First-principles data

Calculations on Ga3 Nd1 (space group P6_3/mmc, No. 194) with DFT (r2SCAN) (remark: 4f levels left out) yield a calculated E_gap of 0.00 eV. Calculations on the (001) face of Be4 Cd1 Pt5 (space group P4/mmm, No. 123) with DFT (LDA) yield a surface formation energy of 1.60 J m⁻². With DFT (r2SCAN), we obtain for the (110) face of O10 Sn3 Ti2 (space group P-42_1m, No. 113) an ionization potential of 7.74 eV. With r2SCAN+rVV10, we obtain for Ag8 Cd3 Se8 Si4 Te8 Zn1 (space group C2, No. 5) a B_0 of 47 GPa. Calculations on the (001) face of Ba2 Cu2 Mg1 (space group Immm, No. 71) with DFT (r2SCAN) yield an electron work function of 2.12 eV. With DFT (r2SCAN), we obtain for the (021) face of O3 Rb3 Y1 (space group C2/m, No. 12) a surface formation energy of 0.32 J m⁻². Calculations on CaNi2Cu3 (space group Cmmm) with DFT (r2SCAN) yield an E_form of -0.11 eV atom⁻¹. With r2SCAN+rVV10, we obtain for Cd3 Hg8 Mo1 Te12 (space group P1, No. 1) an E_form of -0.15 eV atom⁻¹. Calculations on the (100) face of La2 O4 Zn1 (space group Cmce, No. 64) with DFT (r2SCAN) yield a surface formation energy of 0.92 J m⁻². Calculations on O24 Pb8 Ti1 Zr7 (space group Pm-3m, No. 221) with r2SCANh yield a calculated E_gap of 3.49 eV. With DFT (r2SCAN), we obtain for the (311) face of B1 Nb1 Ru1 (space group Pmma, No. 51) a H2O adsorption energy (r2SCAN) of -1.08 eV, a NH3 adsorption energy (r2SCAN) of -1.46 eV and a r2SCAN adsorption energy difference (H2O minus NH3) of 0.375 eV. Calculations on BeSiP2 (space group I-42d) with r2SCAN+rVV10 yield an atomic volume of 16.6 Å3/atom. With DFT (r2SCAN), we obtain for the (111) face of Bi1 O3 Sc1 (space group C2/c, No. 15) a surface formation energy of 0.76 J m⁻². With r2SCAN+rVV10, we obtain for the (10-10) face of B4 MgSe an ionization potential of 6.43 eV. With DFT (r2SCAN), we obtain for F6 Ga1 Li1 Rb2 (space group Fm-3m, No. 225) a density of 4.43 g/cm^3, a formation energy with respect to competing phases of 10 meV atom⁻¹ and a cohesive energy (E_coh) of 4.21 eV atom⁻¹. With hybrid DFT (HSE06), we obtain for CaNb2O6 (space group Pnma) a calculated E_g^dir of 4.66 eV and a calculated band gap with SOC of 4.65 eV. Calculations on HfTaMn (space group Imma) with DFT (r2SCAN) yield an average energy of a set of vacancies of 3.32 eV. With DFT (r2SCAN), we obtain for the (100) face of hemimorphite (Zn4Si2O7(OH)2·H2O) a surface formation energy of 0.74 J m⁻². Calculations on Ho1 Te4 Tl1 (space group P4/nbm, No. 125) with r2SCAN+rVV10 yield a B_0 of 38 GPa. Calculations on Ga4 K2 O7 (space group C2/c, No. 15) with an optimally tuned hybrid (PBE-based) yield a tuned SR EXX fraction of 29.4 % and a spread of the Wannier function used for tuning of 1.05 Å². Calculations on As3 Be8 Ge8 P12 Sb1 (space group C2, No. 5) with r2SCANh yield an atomic volume of 18.2 Å3/atom. Calculations on Ag2MoBr6 (space group R-3) with r2SCAN+rVV10 yield a density of 5.41 g/cm^3, a formation energy with respect to competing phases of 2 meV atom⁻¹ and a cohesive energy (E_coh) of 2.90 eV atom⁻¹. With r2SCANh, we obtain for As12 Ge7 Mg8 P4 Si1 (space group P1, No. 1) a calculated E_gap of 2.02 eV. Calculations on La10Sn3Sb3 (space group P-62m) with r2SCAN+rVV10 yield a shear modulus of elasticity of 30 GPa and a Young's modulus (Y) of 76 GPa. With hybrid DFT (HSE06), we obtain for Zr8Mo4O16(AsO4)(PO4)7 (space group P1) an E_form of -2.71 eV atom⁻¹. With DFT (r2SCAN), we obtain for TaZn7Ge8As12P4 (space group P1) an E_form of -0.17 eV atom⁻¹. With DFT (r2SCAN), we obtain for In1 Ni6 Sc12 (space group Im-3, No. 204) an E_form of -0.38 eV atom⁻¹. Calculations on the (2-10) face of Co13 Fe2 (space group P-1, No. 2) with DFT (r2SCAN) yield an electron work function of 5.06 eV. With DFT (r2SCAN), we obtain for the (10-10) face of Pb3 Si1 Zr5 (space group P6_3/mcm, No. 193) an electron work function of 4.22 eV. Calculations on α-NaFeO2-type SrHfN2 (no spin) with DFT (r2SCAN) yield an atomic volume of 14.3 Å3/atom. Calculations on As15 O24 Y1 (space group Pm, No. 6) with hybrid DFT (HSE06) yield a calculated E_g^dir of 3.48 eV. Calculations on Ni2Ge (space group Pnma) with DFT (r2SCAN) yield an rms Fermi velocity of 3.78 10⁵ m/s, a plasma energy along the a direction of 4.23 eV, an intraband plasma frequency for b-axis polarisation of 4.27 eV and a plasma frequency along the c axis of 3.96 eV.